Simulation summary

Crystal; Space group; System; Theory; Remark; Calculated band gap [eV]
NiTi3B3; Cmcm, no. 63; -; r2SCAN; -; 0.00
BaZn2P2O8; P321, no. 150; no spin; r2SCAN; -; 4.80
Bi2CuCs3; C2/m, no. 12; -; r2SCAN; -; 0.00
KP4N7; Pnma, no. 62; -; evGW0; -; 6.51
Tm2TeS2; P-3m1, no. 164; -; HSE06; 4f levels left out; 2.29
GaCuPr; Imm2, no. 44; -; r2SCAN; 4f levels left out; 0.00
CsPF6; R-3, no. 148; -; HSE06; -; 10.01
Ca2LaN2; P63/mmc; -; r2SCAN+rVV10; -; 0.00
ScNiO3; R3, no. 146; -; r2SCAN+U+rVV10; -; 0.72
CH3SeCl3; C2/m, no. 12; -; r2SCAN+D4; -; 3.06
Li2I2O8; P1, no. 1; -; r2SCAN; -; 2.50
TaFePb2O6; R3m, no. 160; -; r2SCAN+U; -; 2.50